Computed values

| Crystal | Symmetry | System | Functional | Result |
|---|---|---|---|---|
| ordered GeS0.5Se0.5Te | No. 156 | on the lattice of Sn2SSeTe2 | rVV10 | mean distance to the nearest neighbour 2.813 Å; mean distance from the Ge site to its 6 nearest neighbours 2.966 Å |
| ordered KCuSe0.25S0.75 | No. 44 | +2.4% biaxial strain in the (010) plane, other dimensions held | HSE | mean distance to the nearest neighbour 2.700 Å; shortest distance from Cu to its first shell of neighbours 2.306 Å; longest distance from Cu to its first shell of neighbours 2.501 Å |
| HfNb2Pt | No. 131 | on the lattice of TiNb2Pt | r²SCAN | mean distance to the nearest neighbour 2.632 Å; mean distance from the Hf site to its 14 nearest neighbours 2.981 Å |
| Ti3NbCN3 | No. 123 | on the lattice of Ti3HfCN3 | r²SCAN | mean distance to the nearest neighbour 2.167 Å; mean distance from the Nb site to its 6 nearest neighbours 2.174 Å |
| AgCu | No. 194 | on the lattice of SnCu | r²SCAN | mean distance to the nearest neighbour 2.602 Å; mean distance from the Ag site to its 6 nearest neighbours 2.698 Å |
| MgMoAu2 | P4/mmm | on the lattice of MgMoIr2 | r²SCAN | mean distance to the nearest neighbour 2.694 Å; mean distance from the Au site to its 12 nearest neighbours 2.769 Å |
| VPdSi | P63mc | on the lattice of VCoSi | r²SCAN | mean distance to the nearest neighbour 2.344 Å; mean distance from the Pd site to its 7 nearest neighbours 2.410 Å |
| RbK2LaBr6 | No. 146 | +1% biaxial strain in the (0001) plane, other dimensions held | r²SCAN | mean distance to the nearest neighbour 3.076 Å; shortest distance from Rb to its first shell of neighbours 3.387 Å; longest distance from Rb to its first shell of neighbours 3.527 Å |